Crystal & System & Method & Remark & Stable charge state q for E$_F$ anywhere in the Al$_{0.25}$Ga$_{0.75}$N band gap [e] \\
\hline
an N vacancy with added 2 F near the interface of Si3N4 on the polar faces of Al0.25Ga0.75N & 1.2 Å into the amorphous Si3N4 from interface 1, the metal face, (0001), of Al0.25Ga0.75N against Si3N4 & HSE & one site in one model; shallow levels aren't counted & 1 \\